Task: estimate the LDA result for a stack of α-In2Se3-type Ga2Se3 (fourfold side down), α-In2Se3-type Ga2Se3 (fourfold side up) and α-In2Se3-type Ga2Se3 (fourfold side down) (bottom to top) in AbBcA BaCcB CaAbC stacking (sites lettered from the bottom, anions in capitals) (remark: not checked against measurements; the LDA lacks long-range dispersion).
Answer: interlayer binding energy E_b per interface 9.85 meV/Å²

Task: estimate the r²SCAN+rVV10 result for a 5-layer stack of MoS2 in AbA CaC AbA BaB AbA stacking (sites lettered from the bottom, anions in capitals) (remark: not checked against measurements).
Answer: interlayer binding energy E_b per interface 22.24 meV/Å², electrostatic potential jump from the vacuum below to the vacuum above -1.1 mV and 2D sheet polarization normal to the plane (positive toward the top) -0.010 pC/m

Task: estimate the optB86b-vdW result for monolayer HfSe2 on a polar monolayer of CuInP2Se6 (√3×√3 on 1×1 cells, rotated by 30°, the polar layer strained to fit, the polar layer's dipole towards HfSe2, which lies on its side with the Cu) (remark: not checked against measurements).
Answer: interlayer BE 22.27 meV/Å², distance from the top atomic plane of the lower layer to the bottom atomic plane of the upper layer 3.120 Å and electrostatic potential step ΔV (upper minus lower vacuum) 0.218 V

Task: estimate the rev-vdW-DF2 result for an antiparallel bilayer of WSe2 sliding from AbA BaB to AbA CbC stacking (sites lettered from the bottom, anions in capitals) (remark: not checked against measurements; sensitive to the choice of valence shells).
Answer: E_b per unit area between layers stacked AbA BaB 22.90 meV/Å², energy barrier for sliding out of AbA BaB stacking 29.89 meV per unit cell, sliding barrier per area (initial stacking AbA BaB) 3.171 meV/Å², E_barrier (sliding from AbA CbC) 3.38 meV per unit cell and interlayer τ_max (sliding from AbA BaB) 644 MPa